Computed values

We ran r²SCAN on a trigonal Nb<sub>10</sub>Si<sub>7</sub>(0001) slab in P-31m (outermost layer half a plane of Nb, subsurface 3 Nb) and found that its workfunction is 3.51 eV.
We ran r²SCAN on an orthorhombic OsTm<sub>3</sub>(001) slab in Pnma (outermost layer 2 Tm, subsurface Tm) and found that its workfunction is 2.95 eV.
We ran r²SCAN on an orthorhombic Co<sub>2</sub>GaY<sub>6</sub>(100) slab in Immm (outermost layer Y, subsurface Y and Y<sub>2</sub>Co<sub>2</sub>Ga) and found that its workfunction is 2.94 eV.
We ran r²SCAN on a tetragonal Nb<sub>9</sub>O<sub>25</sub>V(120) slab in I-4 (outermost layer O, subsurface O, O and O) and found that its workfunction is 6.59 eV.
We ran r²SCAN on a tetragonal CoGa<sub>2</sub>MnRh<sub>2</sub>Ti<sub>2</sub>(101) slab in P-4m2 (outermost layer half a plane of MnCo, subsurface 2 Ga) and found that its workfunction is 3.88 eV.
When the (001) surface of NbMnP in Pnma (ending in Nb over P) is calculated with r²SCAN, the workfunction is 4.06 eV.
We ran r²SCAN on a cubic Ge<sub>6</sub>Ir<sub>7</sub>Sc<sub>4</sub>(111) slab in Im-3m (outermost layer 3 Ge, subsurface Sc<sub>4</sub>Ir<sub>6</sub>) and found that its workfunction is 4.56 eV.
We ran r²SCAN on a CsCl-type CdPr(110) slab (outermost layer CdPr, subsurface CdPr) and found that its workfunction is 3.27 eV.
When a tetragonal AlBa<sub>6</sub>Zn(101) slab in I4/mmm (outermost layer Ba, subsurface Ba and Zn) is calculated with r²SCAN, the workfunction is 2.29 eV.
When a tetragonal Ga<sub>2</sub>Zr<sub>3</sub>(110) slab in P4/mbm (outermost layer half a plane of Ga, subsurface Zr<sub>2</sub>Ga<sub>2</sub>) is calculated with r²SCAN, the workfunction is 4.27 eV.
When a monoclinic Cu<sub>2</sub>GaSSe<sub>2</sub>(110) slab in Cc (outermost layer Se, subsurface Cu) is calculated with r²SCAN, the workfunction is 5.82 eV.
When an orthorhombic LaPd<sub>4</sub>Sb(010) slab in Cmmm (outermost layer Pd, subsurface 2 Pd) is calculated with r²SCAN, the workfunction is 5.03 eV.
When a cubic Nb<sub>6</sub>SbTe(100) slab in Pm-3 (outermost layer Nb<sub>2</sub>Te, subsurface Nb) is calculated with r²SCAN, the workfunction is 3.74 eV.
We ran r²SCAN on the (211) surface of Mg4P6ON12 in I-43m (ending in half a plane of N over N) and found that its workfunction is 5.75 eV.
We ran r²SCAN on an orthorhombic Ni<sub>2</sub>Pr<sub>2</sub>Sn(001) slab in Immm (outermost layer Pr, subsurface Ni<sub>2</sub>Sn) and found that its workfunction is 2.05 eV.
When an orthorhombic Al<sub>2</sub>Sr(011) slab in Imma (outermost layer Sr, subsurface Al) is calculated with r²SCAN, the workfunction is 2.73 eV.
When an orthorhombic Nb<sub>6</sub>Sn<sub>5</sub>(001) slab in Immm (outermost layer 2 Sn, subsurface 2 Nb) is calculated with r²SCAN, the workfunction is 4.37 eV.
When a cubic Co<sub>4</sub>CuGaS<sub>8</sub>(110) slab in F-43m (outermost layer CuCo<sub>2</sub>GaS<sub>4</sub>, subsurface 2 S) is calculated with r²SCAN, the workfunction is 5.21 eV.
We ran r²SCAN on a cubic B<sub>6</sub>Yb(110) slab in Pm-3m (outermost layer half a plane of YbB<sub>2</sub>, subsurface 2 B) and found that its workfunction is 3.85 eV. As measured, B6Yb (Pm-3m) has a work function of 3.13 eV (thermionic).
We ran r²SCAN on the (101) surface of Li3Sr3Ni4N4 in Immm (ending in Sr over Ni2N2) and found that its workfunction is 2.45 eV.
When a hexagonal GaGeSr(0001) slab in P6<sub>3</sub>/mmc (outermost layer Sr, subsurface Ge) is calculated with r²SCAN, the workfunction is 3.04 eV.
When the (101) surface of SrMgZnGe2 in I-4m2 (ending in half a plane of Sr over Zn) is calculated with r²SCAN, the workfunction is 2.33 eV.
We ran r²SCAN on a cubic Co<sub>2</sub>Sc(110) slab in Fd-3m (outermost layer Co, subsurface ScCo) and found that its workfunction is 4.00 eV.
When a hexagonal In<sub>3</sub>Sn<sub>3</sub>Y<sub>10</sub>(10-11) slab in P-62m (outermost layer In, subsurface Y, YSn, Y, In, Y, Y and Sn) is calculated with r²SCAN, the workfunction is 3.36 eV.
We ran r²SCAN on the (001) surface of Ti2NbP in Cmcm (ending in Ti over Ti) and found that its workfunction is 3.83 eV.
We ran r²SCAN on a rhombohedral Al<sub>2</sub>Ca<sub>3</sub>Pt<sub>7</sub>(10-11) slab in R-3m (outermost layer Ca, subsurface Pt) and found that its workfunction is 3.17 eV.
When the (001) surface of NiPt5 in Cmmm (ending in 3 Pt over NiPt2) is calculated with r²SCAN, the workfunction is 5.63 eV.
We ran r²SCAN on the (101) surface of Ti5Mn3 in P4/mmm (ending in Mn over Ti) and found that its workfunction is 3.65 eV.
We ran r²SCAN+rVV10 on a rhombohedral Bi<sub>10</sub>Te<sub>3</sub>(10-11) slab in R-3m (outermost layer Bi, subsurface Te, Bi, Bi, Bi, Bi, Te, Bi, Bi and Bi) and found that its workfunction is 4.20 eV.
We ran r²SCAN on a tetragonal MgNbO<sub>6</sub>Pt(001) slab in P4<sub>2</sub>nm (outermost layer half a plane of MgO<sub>2</sub>, subsurface PtO<sub>2</sub>) and found that its workfunction is 5.44 eV.
When a tetragonal Ca<sub>4</sub>InO<sub>5</sub>(100) slab in I4/m (outermost layer CaO, subsurface CaO and InO) is calculated with r²SCAN, the workfunction is 3.62 eV.
When a tetragonal InPPd<sub>5</sub>(001) slab in P4/mmm (outermost layer PdIn, subsurface 2 Pd) is calculated with r²SCAN, the workfunction is 4.42 eV.